Calculated properties

trigonal ordered CGe0.25Si1.75 (P3m1, #156); PET-OMat-S (machine-learned potential); lowest zone-centre optic mode frequency (negative when imaginary) -139.2 cm-1
tetragonal Au2ZnSnS4 (I-42m, #121); PET-MAD-S 1.6 (machine-learned potential); lowest zone-centre optic mode frequency (negative when imaginary) -55.04 cm-1
tetragonal MgSc2Fe (P4/mmm, #123), ε_biax = -1% in the (001) plane; HSE12; lowest zone-centre optic mode frequency (negative when imaginary) 173.6 cm-1
tetragonal Ti2FePd9 (P4/mmm, #123); DFT (PBEsol); lowest zone-centre optic mode frequency (negative when imaginary) 84.80 cm-1
CuPt-ordered Ga2PAs (R3m), at 1 GPa; GFN1-xTB (tight binding); lowest zone-centre optic mode frequency (negative when imaginary) 57.95 cm-1
NiAl5 (P-3m1); MACE-MPA-0 (machine-learned potential); lowest zone-centre optic mode frequency (negative when imaginary) 70.31 cm-1
rhombohedral Ga7P2As3Sb2 (R3m, #160); PET-MAD-S 1.6+D3(BJ) (machine-learned potential); lowest zone-centre optic mode frequency (negative when imaginary) 32.85 cm-1
orthorhombic Ta4IrZn3 (Pmmm, #47); DFT (PBEsol); lowest zone-centre optic mode frequency (negative when imaginary) 92.22 cm-1
tetragonal LaCoPb (P4/nmm, #129); DFT-LDA; lowest zone-centre optic mode frequency (negative when imaginary) 31.53 cm-1
rhombohedral KAg2AsCl6 (R-3, #148); PET-MAD-S 1.6 (machine-learned potential); lowest zone-centre optic mode frequency (negative when imaginary) 32.81 cm-1
cubic Yb3PbC (Pm-3m, #221); DFT (PBEsol); lowest zone-centre optic mode frequency (negative when imaginary) 47.52 cm-1; R(589 nm) 34.47 %; refractive index at 589 nm 1.718; optical constant k at λ = 589 nm 1.761; refractive index at 193 nm 0.967; optical constant k at λ = 193 nm 1.579
In6P3NSb2 (P3m1); PET-MAD-S 1.6 (machine-learned potential); lowest zone-centre optic mode frequency (negative when imaginary) 25.68 cm-1
orthorhombic Sn5Hg2Se3Te4 (Imm2, #44); PET-OMAD-S (machine-learned potential); lowest zone-centre optic mode frequency (negative when imaginary) -25.88 cm-1
hexagonal YScCS (P63mc, #186); HSE06 hybrid DFT; lowest zone-centre optic mode frequency (negative when imaginary) 81.39 cm-1
tetragonal Li2CN2 (I4/mmm, #139); DFT-LDA; lowest zone-centre optic mode frequency (negative when imaginary) 294.6 cm-1; orientationally averaged electronic relative permittivity εr,∞ 2.835; directionally averaged long-wavelength refractive index 1.684; double refraction (ne − no) 0.462
monoclinic BaTeCl6 (C2, #5); PET-MAD-S 1.6 (machine-learned potential); lowest zone-centre optic mode frequency (negative when imaginary) 18.23 cm-1
Co4Pt3Ni3 (P3m1); PET-OMat-S (machine-learned potential); lowest zone-centre optic mode frequency (negative when imaginary) 28.17 cm-1
Nb2CSe2 (R-3m), started as R-3m; HSE06+D3(BJ); lowest zone-centre optic mode frequency (negative when imaginary) 118.2 cm-1
trigonal ordered Ga0.5Al0.5As (P3m1, #156), lattice parameters set to GaAlP2 values; DFT (PBEsol); lowest zone-centre optic mode frequency (negative when imaginary) 35.57 cm-1
tetragonal Au2AgIn (I4/mmm, #139); HSE06 hybrid DFT; lowest zone-centre optic mode frequency (negative when imaginary) 70.11 cm-1
triclinic AgAuTl2Te8 (P-1, #2); PET-MAD-S 1.6 (machine-learned potential); lowest zone-centre optic mode frequency (negative when imaginary) 17.45 cm-1
tetragonal VMoPt8 (P4/m, #83); DFT (PBEsol); lowest zone-centre optic mode frequency (negative when imaginary) 83.34 cm-1
rhombohedral TiInF6 (R-3, #148); DFT (PBEsol); lowest zone-centre optic mode frequency (negative when imaginary) 96.81 cm-1
orthorhombic Sr3PtAl2InPb2 (Amm2, #38); PET-OMAD-S (machine-learned potential); lowest zone-centre optic mode frequency (negative when imaginary) 59.55 cm-1